{"compound": "N₃Nb₂V₄", "space_group": "C2, #5", "method": "r2SCAN+rVV10", "remark": "doubtful: it includes the strain energy of another functional's geometry", "excess enthalpy over a mechanical mixture of P3̄1m Nb₂N and P3̄1m V₂N [meV per atom]": 61.58}
{"compound": "N₃NbV₅", "space_group": "Cm, #8", "method": "LDA", "remark": "doubtful: it includes the strain energy of another functional's geometry", "excess enthalpy over a mechanical mixture of P3̄1m Nb₂N and P3̄1m V₂N [meV per atom]": 38.00}